Computed values

## Hf4ZnSnN2 (P-6m2), O substituting for N, 1 in 8
DFT (r2SCAN) results
lattice constant a: 3.234 Å
lattice constant c: 14.09 Å
mean distance from the doped site to its 6 nearest neighbours: 2.278 Å
change in volume per atom: -0.013 %

## Ba2TiRuO6 (Cmmm)
DFT (r2SCAN) results
lattice constant a: 5.650 Å
lattice constant b: 5.651 Å
lattice constant c: 8.022 Å

## BaPbSn₂O₆ (#25)
DFT (r2SCAN) results
lattice constant a: 4.118 Å
lattice constant b: 8.218 Å
lattice constant c: 4.115 Å

## Mg₁₃Mn (#12)
DFT (r2SCAN) results
remark: not the ground state
lattice constant a: 12.61 Å
lattice constant b: 8.707 Å
lattice constant c: 5.735 Å
density: 1.994 g/cm³
mean distance to the nearest neighbour: 2.948 Å
β of the conventional cell: 101.1 °

## Ge₃Si₁₁ (#8), Mg on the Si site (MgSi) (site 4 of 11), with 9.09% magnesium
DFT (r2SCAN) results
lattice constant a: 17.69 Å
lattice constant b: 3.859 Å
lattice constant c: 9.643 Å
mean distance from the doped site to its 4 nearest neighbours: 2.627 Å
change in volume per atom: 4.293 %

## Ge₃S₂Se (#11), Cl on the S site (ClS) (site 2 of 2), substituted fraction x = 1/8
r²SCAN+rVV10 results
lattice constant a: 5.893 Å
lattice constant b: 3.659 Å
lattice constant c: 12.51 Å
mean distance from the doped site to its 3 nearest neighbours: 2.762 Å
change in volume per atom: 1.857 %

## Fe₁₃Ga₃ (#38), Ge on the Ga site (GeGa) (next to 12 Fe and 2 Ga), substituted fraction x = 1/6
DFT (r2SCAN) results
lattice constant a: 8.176 Å
lattice constant b: 5.718 Å
lattice constant c: 8.293 Å
mean distance from the doped site to its 14 nearest neighbours: 2.694 Å
change in volume per atom: -0.132 %

## Sr₂Au₄AlSn₃ (#115)
DFT (r2SCAN) results
lattice constant a: 4.583 Å
lattice constant c: 11.41 Å

## CdZnO₂ (#122), Ga on the Zn site (GaZn), substituted fraction x = 1/8
DFT (r2SCAN) results
lattice constant a: 4.896 Å
lattice constant c: 9.242 Å
mean distance from the doped site to its 4 nearest neighbours: 1.868 Å
change in volume per atom: 0.157 %

## AgCu (#99)
DFT (r2SCAN) results
lattice constant a: 2.865 Å
lattice constant c: 17.52 Å

## ScNi₆Si₆ (#191), Pt on the Ni site (PtNi), with 16.7% platinum
DFT (r2SCAN) results
lattice constant a: 4.978 Å
lattice constant c: 7.602 Å
mean distance from the doped site to its 10 nearest neighbours: 2.536 Å
change in volume per atom: 5.083 %

## ZnTe (#181), Cr on the Zn site (CrZn), substituted fraction x = 1/12
DFT (r2SCAN) results
lattice constant a: 4.287 Å
lattice constant c: 9.779 Å
mean distance from the doped site to its 4 nearest neighbours: 2.751 Å
change in volume per atom: 0.445 %

## W₄PtCuAl₁₀ (#69)
DFT (r2SCAN) results
lattice constant a: 7.589 Å
lattice constant b: 7.594 Å
lattice constant c: 16.43 Å

## CdZn₄Te₅ (#8)
DFT (r2SCAN) results
lattice constant a: 14.54 Å
lattice constant b: 4.374 Å
lattice constant c: 10.75 Å

## Pt₅PdAg₂ (#69)
DFT (r2SCAN) results
lattice constant a: 5.527 Å
lattice constant b: 5.528 Å
lattice constant c: 16.45 Å
density: 17.15 g/cm³
mean distance to the nearest neighbour: 2.763 Å
mean distance from Pd to its 12 nearest neighbours: 2.775 Å

## PtAg3 (Pm-3m), Cu substituting for Pt, 1 in 8
DFT (r2SCAN) results
lattice constant a: 4.045 Å
mean distance from the doped site to its 12 nearest neighbours: 2.837 Å
change in volume per atom: -0.500 %

## BaZrO₃ (#140), Ca on the Zr site (CaZr), with 12.5% calcium
DFT (r2SCAN) results
lattice constant a: 5.971 Å
lattice constant c: 8.495 Å
mean distance from the doped site to its 6 nearest neighbours: 2.240 Å
change in volume per atom: 1.868 %

## CrRu2 (C2/m)
DFT (r2SCAN) results
lattice constant a: 9.597 Å
lattice constant b: 2.668 Å
lattice constant c: 6.245 Å
density: 10.91 g/cm³
mean distance to the nearest neighbour: 2.554 Å
β of the conventional cell: 104.6 °

## SrCuSi₃ (#107), In on the Si site (InSi) (5-fold site), substituted fraction x = 1/27
DFT (r2SCAN) results
lattice constant a: 4.282 Å
lattice constant c: 9.936 Å
mean distance from the doped site to its 5 nearest neighbours: 2.732 Å
change in volume per atom: 1.703 %

## Ba₂MgSbO₆ (#225), As on the Sb site (AsSb), substituted fraction x = 1/4
DFT (r2SCAN) results
lattice constant a: 8.148 Å
mean distance from the doped site to its 6 nearest neighbours: 1.847 Å
change in volume per atom: -1.667 %

## HfV₃Ga₂N₂ (#156), O on the N site (O_N) (next to 3 Hf and 3 V), substituted fraction x = 1/8
DFT-PBEsol results
lattice constant a: 2.978 Å
lattice constant c: 12.86 Å
mean distance from the doped site to its 6 nearest neighbours: 2.137 Å
change in volume per atom: 0.087 %

## S₄O₁₅I₂ (#1), Se on the I site (SeI) (site 1 of 2), with 25% selenium
r²SCAN+D3(BJ) results
lattice constant a: 5.364 Å
lattice constant b: 6.665 Å
lattice constant c: 8.959 Å
mean distance from the doped site to its 4 nearest neighbours: 2.107 Å
change in volume per atom: -1.290 %

## RuCo₂Al₃ (#123), Pt on the Ru site (PtRu), substituted fraction x = 1/4
DFT (r2SCAN) results
lattice constant a: 2.896 Å
lattice constant c: 8.620 Å
mean distance from the doped site to its 8 nearest neighbours: 2.580 Å
change in volume per atom: 0.375 %

## SrCuAs, (11-20) film, about 8 Å thick (on the ordered crystal's own axes)
DFT-PBEsol results
lattice constant a: 4.350 Å
lattice constant b: 7.215 Å
mean distance to the nearest neighbour: 2.551 Å
height between the outermost atoms: 6.269 Å